hexagonal tantalum diboride ((0001) plane strained biaxially by -0.75%) was studied in LDA, where its softest optical mode frequency at q = 0 (negative if unstable) equals 424.2 cm^-1.

A sheet of TiSn2Se6 was studied in PBE, where its vacuum work function equals 5.68 eV.

Mg2AsO5 [#58] was studied in SevenNet-0 (machine-learned potential), where its mean atomic volume equals 13.7 Å3/atom.

Sc4InN5 [R-3m] (-2% biaxial strain in the (0001) plane) was studied in LDA (remark: doubtful), where its strain energy per atom equals 14.89 meV/atom.